DFT results

LaCrB4 (Pbam) by DFT-r2SCAN → mean Bader charge (La) 1.55 e, mean Bader charge (Cr) 0.91 e, mean Bader charge (B) -0.62 e
Ca4HgCdPb2 (R-3m) by DFT-r2SCAN → mean Bader charge (Ca) 1.34 e, mean Bader charge (Hg) -1.08 e, mean Bader charge (Cd) -0.85 e, mean Bader charge (Pb) -1.72 e
Nb₂Ni₉Zn (P4/mmm) by DFT-r2SCAN → mean Bader charge (Nb) 1.28 e, mean Bader charge (Ni) -0.32 e, mean Bader charge (Zn) 0.30 e
C18H18Cu3N18Na2O6 (P-1) by r2SCAN+rVV10 → mean Bader charge (Na) 0.90 e, mean Bader charge (Cu) 1.14 e, mean Bader charge (C) 0.27 e, mean Bader charge (O) -1.20 e, mean Bader charge (N) -0.22 e, mean Bader charge (H) 0.06 e
Hf2MoNi (Fm-3m) by DFT-r2SCAN → mean Bader charge (Hf) 1.23 e, mean Bader charge (Mo) -1.30 e, mean Bader charge (Ni) -1.16 e
CrNiPt₁₄ (P4/mmm) by DFT-r2SCAN → mean Bader charge (Cr) 1.22 e, mean Bader charge (Ni) 0.58 e, mean Bader charge (Pt) -0.13 e
Tl2Re3S6 (C2/c) by DFT-r2SCAN → mean Bader charge (Tl) 0.65 e, mean Bader charge (Re) 0.99 e, mean Bader charge (S) -0.71 e
V₂MnRh₉ (P4/mmm) by DFT-r2SCAN → mean Bader charge (V) 1.30 e, mean Bader charge (Mn) 0.89 e, mean Bader charge (Rh) -0.39 e